We ran r2SCAN+rVV10//rev-vdW-DF2 on C2H5(ads) on Si-terminated WSi2(112), tetragonal phase (remark: the same calculation in rev-vdW-DF2 missed its lab check) and found that its formation energy w.r.t. CH4(g) + H2(g) is 0.18 eV.
We ran r2SCAN on HSE06 geometries on a complex of zirconium on the silicon site and the oxygen self-interstitial in alpha-quartz silica (P3_221, No. 154) (charge +2, spin 1, about C1 symmetry, nucleus: Si with 4 O at 1.56 to 1.91 Å, 2.76 Å from the atom with the most spin) (remark: the isotropic part lacks core polarization) and found that its ²⁹Si a_iso is -12.1 MHz and its b(²⁹Si) (A∥ = a + 2b) is -2.67 MHz.
We ran ωB97X-D3(BJ) on gaseous GaH3(AsH3) (name: (arsine)trihydridogallium) and found that its energy of zero-point vibrations is 1.227 eV, its lowest harmonic vibrational frequency is 106 cm-1 and its highest vibrational frequency in the harmonic approximation is 2338 cm-1.
When inward diffusion of N at the Cu(100) surface (1.7 N atoms/nm², from its most stable site up to 2.15 Å deep to that 2.15 to 4.3 Å deep) is calculated with r2SCAN+rVV10 on rescaled rev-vdW-DF2 geometries, the overall energy barrier without zero-point correction is 0.58 eV.
We ran ωB97M-V//ωB97X-D3(BJ) on gaseous GeH3(OiPr) (name: isopropoxygermane) and found that its ΔE for cation relaxation from the neutral equilibrium structure is -0.52 eV.
When the reaction MoO2(acac)* → MoO(acac)* + O* on Mo(110) (acac: acetylacetonate) is calculated with harmonic transition-state theory on RPBE//rev-vdW-DF2 (remark: the barrier may be too low, as DFT didn't follow the whole path), the log10 of the rate constant of the forward reaction in s⁻¹ at 200 °C is 13.0, the log10 of the rate constant of the forward reaction in s⁻¹ at 300 °C is 13.1, the log10 of the rate constant of the forward reaction in s⁻¹ at 400 °C is 13.1 and the log10 of the backward rate constant in site⁻¹ s⁻¹ at 300 °C and unit coverages is 1.2.
When F on O's site in amorphous InGaZnO4 (cooled at 270 K/ps) (at an O site originally bonded to Ga at 1.82 Å, In at 2.14 Å, In at 2.32 Å) is calculated with HISS (remark: a learned potential made the glass; not checked against measurements; one site in one model), the E_c − ε(1+/1-) is -0.44 eV.
When an O atom (neighbours Ga at 1.82 Å (which has 4 O), In at 2.11 Å (5 O), In at 2.23 Å (6 O)) in non-crystalline In–Ga–Zn oxide with [In]:[Ga]:[Zn] = 2:1:1 (melt-quench model no. 1, without defects, 1 eV smearing, energy calibration from the experimental ZnO peak position) is calculated with r2SCAN with a full core hole (remark: such values missed their lab check; a learned potential made the glass), the O K-edge XANES onset energy at σ = 0.25 Mb is 531.82 eV, the intensity-weighted mean energy of the O K-edge absorption (528–548 eV) is 538.34 eV, the O K-edge XAS peak position (1st of 2 peaks) is 534.0 eV and the E_peak (O K-edge XAS, 2nd of 2 peaks) is 536.9 eV.
When wurtzite GaN co-doped with Li (8.33% of cation sites) and Ta (8.33% of cation sites) (zero pressure, one Ga40Li4Ta4N48 SQS) is calculated with HSE06 (remark: not checked against measurements), the lattice parameter a is 3.226 Å and the lattice constant c is 5.176 Å.
We ran HISS + transition-state theory with a kT/h prefactor on a Si dangling bond (backed by one Ge, one O and one Si) near the interface of HfO2/SiO2 on Si0.75Ge0.25(001) strained to Si (0.6 Å into the Si0.75Ge0.25 from interface 1, the upper (001) face of Si0.75Ge0.25 against SiO2, total charge 0, reaction: Si-H + H2O → Si-OH + H2) (remark: one path at one site in one model; the products have a lower arrangement; not checked against measurements) and found that its log10 of the reverse-reaction rate per second with zero-point vibrational energy correction, 125 °C is -9.7 and its log10 of the reverse-reaction rate per second with zero-point vibrational energy correction, 400 °C is -0.2.
When HBr-dosed m-ZrO2(-111), initially clean, at an uptake of 5.3 HBr nm⁻² (A = 1.33 nm² per surface cell) is calculated with HSE06//r2SCAN+rVV10 (remark: a rebuilt layer, which a real surface needn't reach), the HOMO level of the slab's upper half relative to vacuum is -7.74 eV and the conduction band minimum of the slab's upper half relative to vacuum is -3.70 eV.
When a complex of magnesium on the indium site and silicon on the indium site in bixbyite indium(III) oxide (Ia-3, No. 206) (charge 0, on the In site with 6 O at 2.13 to 2.23 Å, atom: O with 1 Si at 1.66 Å and 2 In at 2.36 Å, 1.7 Å from the defect) is calculated with r2SCAN ΔSCF (remark: such values missed their lab check), the O 1s binding energy shift with respect to the pristine bulk is 0.23 eV, the initial-state contribution to the O 1s core-level shift relative to the perfect crystal is -0.27 eV and the core-hole screening component of the oxygen 1s XPS chemical shift vs. the defect-free crystal is 0.50 eV.
We ran r2SCAN-D4//ωB97X-D3(BJ) on the gas-phase dissociative ionization e⁻ + SiH3(dmae) → SiH3⁺ + dmae + 2 e⁻ (dmae: 2-dimethylaminoethoxo) (remark: not checked against measurements) and found that its thermochemical onset at 0 K is 12.52 eV.
We ran rev-vdW-DF2 on solid Ga(iPr-amd)3 (molecular crystal, space group R3, 1 formula unit per primitive cell, hypothetical packing copied from the In analogue, an ordered model of a disordered crystal) (remark: this method missed its lab check on differences between like compounds; melting and decomposition are ignored; this method overstates metal-organics' vapor pressures, on average over tenfold; this functional's sublimation energies depend on the pseudopotentials) and found that its log10 of the vapor pressure in Pa at 25 °C is -6.2, its log10 of the vapor pressure in Pa at 125 °C is 0.1, its log10 of the vapor pressure in Pa at 175 °C is 2.1, its log10 of the vapor pressure in Pa at 225 °C is 3.7 and its equilibrium sublimation temperature at p = 1 Torr is 449 K.
When the reaction Ta(N(CH3)2)2* + H* → Ta(N(CH3)2)* + HN(CH3)2* on N-terminated ε-TaN(10-11) is calculated with RPBE//rev-vdW-DF2 (remark: the saddle is only one stage's, and another may be higher; DFT didn't follow the whole path), the activation energy relative to the separately adsorbed reactants is 2.27 eV.
When gaseous Hf(OSi(OH)(OSiH3)2)I3 is calculated with ωB97X-D3(BJ), the net dipole moment is 4.74 D.
We ran r2SCAN+rVV10 on H2 on clean Co(0001) (coverage 1.19 per nm², reacted: split into 2 × H (on Co), 1 H-H bond opened) (remark: this method missed its lab check; other products may be lower) and found that its reaction energy for chemisorption from the gas, with reaction at the surface (negative = exothermic) is -0.92 eV.
When SiHOCH(CH2N(CH3)2)(CH3) adsorbed on Ni/Si-terminated NiSi(111) is calculated with rev-vdW-DF2 (remark: this method missed its lab check; the surface itself rearranges), the formation energy with gas-phase CH4, NH3, H2O, SiH4 and H2 molecules as reference is 2.35 eV.
When the gas-phase ligand exchange Ir(acac)(CO)2 + AlH3 → IrH(CO)2 + AlH2(acac) (acac: acetylacetonate) is calculated with PW6B95-D3(BJ)//ωB97X-D3(BJ) (remark: not checked against measurements), the enthalpy change of the reaction at 298 K is -78.9 kJ mol⁻¹.
When the titanium interstitial in aluminum arsenide is calculated with r2SCAN with HSE06 band edges (remark: a lower state may be missing; such peaks were too low in GaN), the luminescence band maximum for radiative capture of an electron by the defect with charge +2 is 1.30 eV.
We ran HSE06//r2SCAN+rVV10 on the reconstructed clean β-Si3N4(0001) surface after replacement of 4.0 N atoms per nm² with 3 Cl each (A = 1.50 nm² per surface cell) (remark: a rebuilt layer, which a real surface needn't reach) and found that its change in vacuum level on surface modification, aligned to the potential in the slab interior is 0.85 eV.
We ran ωB97M-V/SMD//B3LYP-D4 with no outer waters on [RuO2F2(H2O)] in aqueous solution (trigonal bipyramidal, triplet) and found that its HOMO eigenvalue is -10.644 eV, its LUMO level (possibly a diffuse orbital) is -2.244 eV, its continuum solvation energy is -98.4 kJ mol⁻¹ and its electric dipole moment (μ) is 9.46 D.
When missing O atom with 2 H atoms added, near the boundary of amorphous HfO2 on amorphous InGa3Zn2O8 (in the amorphous InGa3Zn2O8, 2.5 Å away from interface 1) is calculated with HSE06 (remark: one site in one model; the glass itself may hold the carrier; the passivant doesn't stay bonded at the defect; includes a wider rearrangement of the stack; this method missed its lab check), the E_t − E_v (+4/+2), a-InGa3Zn2O8 is 2.80 eV.
We ran HSE06 + one-dimensional multiphonon theory on gold on the silicon site in 4H-silicon carbide (at the h site of Si, total magnetic moment 2 μ_B for q = +1 and 3 μ_B for q = 0) (remark: from an extrapolated curve; such values missed their lab check badly, and real capture can be far faster) and found that its direct non-radiative multiphonon capture cross-section for holes at 300 K, defect initially in charge state 0 is 1.8e-15 cm², its direct non-radiative multiphonon capture cross-section for holes at 150 K, defect initially in charge state 0 is 2.3e-15 cm², its direct non-radiative multiphonon capture cross-section for holes at 450 K, defect initially in charge state 0 is 1.8e-15 cm², its nonradiative hole capture coefficient at 300 K, direct multiphonon emission, for a centre initially in charge state 0 is 1.6e-08 cm³/s and its activation energy of the hole capture cross section near 300 K for charge state 0 is 0.00 eV.
We ran r2SCAN+rVV10 on one Ni atom on free-standing monolayer 1T-PtSe2 with two Se vacancies, one in each face and as close as they can be (where it lands) (remark: this method missed its lab check) and found that its normal distance to the central plane of the 2D layer is 1.23 Å.
We ran PBEsol on the A-type step on the (111) surface of cobalt disilicide (CaF2-type, no reconstruction, vicinal (335) with 11.9 Å wide terraces ending in a complete Si-Co-Si trilayer, step one trilayer high, 2nd-lowest-energy edge (PBEsol, mid-range μ), stoichiometric, minimum edge CN = 5 on Si) and found that its reduction in step energy per period due to relaxation is 72 meV, its number of missing neighbors within 2.76 Å per step period, in excess of those of the terraces is 2.67, its periodicity L along the step direction is 3.76 Å and its height of the surface step is 3.07 Å.
When the reaction N2H4 → NHNH2* + H* (dissociative adsorption) on pristine Rh(111) surface (lateral cell area of 0.99 nm²) is calculated with r2SCAN+rVV10 (remark: r2SCAN+rVV10's magnetism here may be an artefact), the net Bader charge of the reacting N atom at the saddle point is -0.65 e and the net Bader charge of the reacting H atom at the saddle point is 0.14 e.
We ran rev-vdW-DF2 on PCl3 on θ = 0.25 ML O (fcc hollows, 2×2) on Ir(111) (coverage 0.98 × 10¹⁴ cm⁻², molecular state) (remark: not checked against measurements; at best metastable, as a reacted form is lower in r2SCAN+rVV10) and found that its energy of adsorption, negative when adsorption is favorable is -1.89 eV.
We ran PBEsol on an amorphous HfO2 layer between (110)-oriented tungsten electrodes with an added O coverage of 6.2 nm⁻² (remark: one small model of the interface) and found that its interfacial electron transfer into the electrode per unit area (Bader charge analysis) is -7.60 per nm².
When the aqueous oxidation of the Si-Si bond of Si(BH3⁻)(SiH3)(OH)-SiH3 (a cluster model of silicon with boron) by HO2⁻ (stepwise oxidative pathway, 1 M etchant, 3 added explicit waters) is calculated with ωB97M-V/SMD//B3LYP-D4 (remark: this method missed its lab check; continuum solvation is poor at so high a charge), the ΔG‡(25 °C, largest rise from reactants or any earlier minimum) is 59.9 kJ mol⁻¹, the log10 of the Eyring rate constant per bond (s⁻¹) at 25 °C and 1 M etchant is 2.3 and the per-bond log_10(k_TST/L mol⁻¹ s⁻¹) at 25 °C in the dilute limit is 2.3.
When the reaction SiCl* + H* → HCl* + Si* on Si-terminated IrSi(011) (axes b < a < c) is calculated with optB88-vdW//rev-vdW-DF2 (remark: the same calculation in rev-vdW-DF2 missed its lab check), the activation energy relative to the separately adsorbed reactants is 1.49 eV.
We ran r2SCAN+rVV10 on polar orthorhombic (Pca21) HfO2 with Nb on 6.25% of the cation sites and N on 3.12% of the anion sites (σ = 0, Hf30Nb2O62N2 SQS (one configuration), monodomain, direction 1 = longest axis, direction 3 = +P defined from the fluorite structure) (remark: not checked against measurements) and found that its piezoelectric coefficient e33 is -1.39 C/m², its piezoelectric coefficient e31 is -1.92 C/m², its piezoelectric coefficient e32 is -1.66 C/m², its piezoelectric coefficient e15 is -0.32 C/m² and its piezoelectric coefficient e24 is 0.72 C/m².